Simulation summary

Formula; Case; Theory; Remark; ¹⁷O C_Q [MHz]; EFG asymmetry parameter η
amorphous In-Zn-O with In:Zn = 1:2; "O atom (bonded to 3 In; 3.61 Å from the defect) at an O vacancy holding one H (charge +1; as H on metal; the missing O was bonded to 2 In and 2 Zn; nearest metals Zn at 2.0 Å, In at 2.1 Å, Zn at 2.1 Å, In at 2.5 Å and Zn at 2.9 Å)"; r2SCAN; "such values missed their lab check; a learned potential made the glass"; 5.01; 0.18